Computed values

## F-terminated Si(100)-(2×1) (one F per dimer atom), etch step F2(g) → F (on a further Si and a further Si) + F (on the site's neighbour Si), with the surface's Si-Si parted (the first reaction of F2 near the Si-Si dimer bond of (*O)2(*SiF)SiF; O inserted in two of its back bonds), supercell cross-section 1.18 nm²
HSE06-D3(BJ)//r²SCAN+rVV10 results
remark: r2SCAN+rVV10 missed its lab check on barriers; another bond may react more easily
activation energy from the adsorbed state: 0.16 eV
relative TS energy (separated reactants = 0): 0.12 eV
reverse activation barrier: 6.45 eV
overall activation energy (maximum energy increase from any state to any subsequent state): 0.16 eV

## amorphous SiO2 with 4.1 Si-CH3 per nm², etch step (*O)3Si(CH3) + HF(g) + H2O(g) → (*O)3SiF + CH4(g) + H2O(g) (HF replacing CH3, with H2O as the proton's relay), at a site where one Si atom starts bonded to O at 1.62, O at 1.64, O at 1.67, C at 1.85 Å, 1.45 nm² cell
ωB97M-V//r²SCAN+rVV10 with a CCSD(T) cluster correction results
remark: r2SCAN+rVV10 missed its lab check on barriers; a lower path may exist; may include the release of crowding strain; one patch of a glass that a learned potential made; one site of one small amorphous model
activation energy from the adsorbed state: 2.53 eV
transition-state energy vs. reactants at infinite separation: 1.64 eV
E$_{TS}$ − E$_{products}$(ads): 3.68 eV